DFT results

Calculations on tetragonal ordered Hf0.5Zr0.5Ir2Zn (P4/mmm) with r2SCAN yield an orbital-resolved DOS at EF for Hf 5d (eV⁻¹ per Hf atom) of 0.054, an orbital-resolved DOS at EF for Zr 4d (eV⁻¹ per Zr atom) of 0.064, an orbital-resolved DOS at EF for Ir 5d (eV⁻¹ per Ir atom) of 0.099 and an orbital-resolved DOS at EF for Zn 3d (eV⁻¹ per Zn atom) of 0.002.
With r2SCAN, we obtain for orthorhombic LaAg5Al2 (Immm) an orbital-resolved DOS at EF for La 5d (eV⁻¹ per La atom) of 0.87, an orbital-resolved DOS at EF for La 4f (eV⁻¹ per La atom) of 0.10, an orbital-resolved DOS at EF for Ag 4d (eV⁻¹ per Ag atom) of 0.059 and an orbital-resolved DOS at EF for Al 3p (eV⁻¹ per Al atom) of 0.61.
Calculations on hexagonal Ti5Si3 (P63/mcm) with r2SCAN yield an orbital-resolved DOS at EF for Ti 3d (eV⁻¹ per Ti atom) of 0.70 and an orbital-resolved DOS at EF for Si 3p (eV⁻¹ per Si atom) of 0.052.
Calculations on MgHfRh2Ga2 (P-3m1) with r2SCAN yield an orbital-resolved DOS at EF for Hf 5d (eV⁻¹ per Hf atom) of 0.73, an orbital-resolved DOS at EF for Rh 4d (eV⁻¹ per Rh atom) of 0.57, an orbital-resolved DOS at EF for Ga 4s (eV⁻¹ per Ga atom) of 0.056 and an orbital-resolved DOS at EF for Ga 4p (eV⁻¹ per Ga atom) of 0.46.
With r2SCAN, we obtain for orthorhombic YNi2Ga5 (Immm) an orbital-resolved DOS at EF for Y 4d (eV⁻¹ per Y atom) of 0.40, an orbital-resolved DOS at EF for Ni 3d (eV⁻¹ per Ni atom) of 0.32, an orbital-resolved DOS at EF for Ga 4s (eV⁻¹ per Ga atom) of 0.035 and an orbital-resolved DOS at EF for Ga 4p (eV⁻¹ per Ga atom) of 0.18.
Calculations on tetragonal SrIn3Al (I4mm) with r2SCAN yield an orbital-resolved DOS at EF for Sr 4d (eV⁻¹ per Sr atom) of 0.14, an orbital-resolved DOS at EF for In 5s (eV⁻¹ per In atom) of 0.043, an orbital-resolved DOS at EF for In 5p (eV⁻¹ per In atom) of 0.14 and an orbital-resolved DOS at EF for Al 3p (eV⁻¹ per Al atom) of 0.18.
Calculations on tetragonal NiRhCu4 (P4/mmm) with r2SCAN yield an orbital-resolved DOS at EF for Ni 3d (eV⁻¹ per Ni atom) of 0.93, an orbital-resolved DOS at EF for Rh 4d (eV⁻¹ per Rh atom) of 1.47 and an orbital-resolved DOS at EF for Cu 3d (eV⁻¹ per Cu atom) of 0.16.
With r2SCAN, we obtain for orthorhombic Pd3S (Cmcm) an orbital-resolved DOS at EF for Pd 4d (eV⁻¹ per Pd atom) of 0.22 and an orbital-resolved DOS at EF for S 3p (eV⁻¹ per S atom) of 0.19.
With r2SCAN, we obtain for orthorhombic SrIrGa2 (Pmmn) an orbital-resolved DOS at EF for Sr 4d (eV⁻¹ per Sr atom) of 0.53, an orbital-resolved DOS at EF for Ir 5d (eV⁻¹ per Ir atom) of 0.42, an orbital-resolved DOS at EF for Ga 4s (eV⁻¹ per Ga atom) of 0.034 and an orbital-resolved DOS at EF for Ga 4p (eV⁻¹ per Ga atom) of 0.38.
With r2SCAN, we obtain for tetragonal Rh2IrPt (P4/mmm) an orbital-resolved DOS at EF for Rh 4d (eV⁻¹ per Rh atom) of 1.07, an orbital-resolved DOS at EF for Ir 5d (eV⁻¹ per Ir atom) of 0.98 and an orbital-resolved DOS at EF for Pt 5d (eV⁻¹ per Pt atom) of 0.76.
Calculations on monoclinic Rb8Ru3O8 (C2/m) with r²SCAN+rVV10 yield an orbital-resolved DOS at EF for Ru 4d (eV⁻¹ per Ru atom) of 2.11 and an orbital-resolved DOS at EF for O 2p (eV⁻¹ per O atom) of 0.46.
With r2SCAN, we obtain for HfZnIn2 (P4/mmm) an orbital-resolved DOS at EF for Hf 5d (eV⁻¹ per Hf atom) of 0.57, an orbital-resolved DOS at EF for Zn 3d (eV⁻¹ per Zn atom) of 0.008, an orbital-resolved DOS at EF for In 5s (eV⁻¹ per In atom) of 0.031 and an orbital-resolved DOS at EF for In 5p (eV⁻¹ per In atom) of 0.15.
With r2SCAN, we obtain for Zr2Co2In (Cmmm) an orbital-resolved DOS at EF for Zr 4d (eV⁻¹ per Zr atom) of 0.65, an orbital-resolved DOS at EF for Co 3d (eV⁻¹ per Co atom) of 0.33, an orbital-resolved DOS at EF for In 5s (eV⁻¹ per In atom) of 0.032 and an orbital-resolved DOS at EF for In 5p (eV⁻¹ per In atom) of 0.26.
Calculations on cubic Nb6CoAl (Pm-3) with r2SCAN yield an orbital-resolved DOS at EF for Nb 4d (eV⁻¹ per Nb atom) of 1.06, an orbital-resolved DOS at EF for Co 3d (eV⁻¹ per Co atom) of 0.59 and an orbital-resolved DOS at EF for Al 3p (eV⁻¹ per Al atom) of 0.22.
With r²SCAN+rVV10, we obtain for rhombohedral AuBi2Se (R-3m) an orbital-resolved DOS at EF for Au 5d (eV⁻¹ per Au atom) of 0.073, an orbital-resolved DOS at EF for Bi 6s (eV⁻¹ per Bi atom) of 0.021, an orbital-resolved DOS at EF for Bi 6p (eV⁻¹ per Bi atom) of 0.59 and an orbital-resolved DOS at EF for Se 4p (eV⁻¹ per Se atom) of 0.38.
With r2SCAN, we obtain for trigonal IrCu2Zn6 (P-3m1) an orbital-resolved DOS at EF for Ir 5d (eV⁻¹ per Ir atom) of 0.62, an orbital-resolved DOS at EF for Cu 3d (eV⁻¹ per Cu atom) of 0.098 and an orbital-resolved DOS at EF for Zn 3d (eV⁻¹ per Zn atom) of 0.008.
Calculations on L10 TiGa with r2SCAN yield an orbital-resolved DOS at EF for Ti 3d (eV⁻¹ per Ti atom) of 1.02, an orbital-resolved DOS at EF for Ga 4s (eV⁻¹ per Ga atom) of 0.014 and an orbital-resolved DOS at EF for Ga 4p (eV⁻¹ per Ga atom) of 0.14.
With r2SCAN, we obtain for tetragonal Hf5Ru4In (P4/mmm) an orbital-resolved DOS at EF for Hf 5d (eV⁻¹ per Hf atom) of 0.38, an orbital-resolved DOS at EF for Ru 4d (eV⁻¹ per Ru atom) of 0.18, an orbital-resolved DOS at EF for In 5s (eV⁻¹ per In atom) of 0.012 and an orbital-resolved DOS at EF for In 5p (eV⁻¹ per In atom) of 0.26.
With r2SCAN, we obtain for orthorhombic La2Mg3Cu9 (C222) an orbital-resolved DOS at EF for La 5d (eV⁻¹ per La atom) of 0.99, an orbital-resolved DOS at EF for La 4f (eV⁻¹ per La atom) of 0.12 and an orbital-resolved DOS at EF for Cu 3d (eV⁻¹ per Cu atom) of 0.067.
Calculations on LaCoBN (P4/nmm) with r2SCAN yield an orbital-resolved DOS at EF for La 5d (eV⁻¹ per La atom) of 0.19, an orbital-resolved DOS at EF for La 4f (eV⁻¹ per La atom) of 0.029, an orbital-resolved DOS at EF for Co 3d (eV⁻¹ per Co atom) of 0.30, an orbital-resolved DOS at EF for B 2p (eV⁻¹ per B atom) of 0.15 and an orbital-resolved DOS at EF for N 2p (eV⁻¹ per N atom) of 0.048.
Calculations on cubic ScRuPtGa (F-43m) with r2SCAN yield an orbital-resolved DOS at EF for Sc 3d (eV⁻¹ per Sc atom) of 0.085, an orbital-resolved DOS at EF for Ru 4d (eV⁻¹ per Ru atom) of 0.18, an orbital-resolved DOS at EF for Pt 5d (eV⁻¹ per Pt atom) of 0.065, an orbital-resolved DOS at EF for Ga 4s (eV⁻¹ per Ga atom) of 0.001 and an orbital-resolved DOS at EF for Ga 4p (eV⁻¹ per Ga atom) of 0.050.
Calculations on La2Ir3AuSb4 (P-4m2) with r2SCAN yield an orbital-resolved DOS at EF for La 5d (eV⁻¹ per La atom) of 0.50, an orbital-resolved DOS at EF for La 4f (eV⁻¹ per La atom) of 0.11, an orbital-resolved DOS at EF for Ir 5d (eV⁻¹ per Ir atom) of 0.43, an orbital-resolved DOS at EF for Au 5d (eV⁻¹ per Au atom) of 0.095, an orbital-resolved DOS at EF for Sb 5s (eV⁻¹ per Sb atom) of 0.044 and an orbital-resolved DOS at EF for Sb 5p (eV⁻¹ per Sb atom) of 0.24.
With r2SCAN, we obtain for orthorhombic La4Pt3Sn (Pmm2) an orbital-resolved DOS at EF for La 5d (eV⁻¹ per La atom) of 0.72, an orbital-resolved DOS at EF for La 4f (eV⁻¹ per La atom) of 0.081, an orbital-resolved DOS at EF for Pt 5d (eV⁻¹ per Pt atom) of 0.098, an orbital-resolved DOS at EF for Sn 5s (eV⁻¹ per Sn atom) of 0.015 and an orbital-resolved DOS at EF for Sn 5p (eV⁻¹ per Sn atom) of 0.36.
With r²SCAN+rVV10, we obtain for monoclinic Rb2U3Po6 (C2/m) an orbital-resolved DOS at EF for U 6d (eV⁻¹ per U atom) of 0.16, an orbital-resolved DOS at EF for U 5f (eV⁻¹ per U atom) of 1.08 and an orbital-resolved DOS at EF for Po 6p (eV⁻¹ per Po atom) of 0.15.